{"formula": "ordered BaSn0.5Ge0.5", "sg": "Amm2, #38", "xc": "HSEsol", "bulk elastic modulus [GPa]": 34}